Simulation summary

compound	space group	case	measured	functional	remark	low-frequency dielectric constant
hexagonal zinc telluride	P6_3mc	-	ZnTe (zincblende, F-43m): static permittivity = 10.4	DFT (PBEsol)	doubtful	11.0
cubic ScRhZn4	F-43m	-	-	DFT (PBEsol)	doubtful	57.2
CsHO	Cmc21	on the lattice of FrHO	-	DFT (PBEsol)	doubtful: two programs disagree under PBEsol	14.4
tetragonal BeZnTe2	P-4m2	under uniaxial strain of +1.5% in the [001] direction, other dimensions fixed	-	DFT (PBEsol)	-	10.2